Formula & System & Theory & Remark & Top optical phonon [cm-1] \\
\hline
L10 NiCu & +4.5% isotropic strain within the (100) plane & DFT-LDA & without LO-TO splitting & 253 \\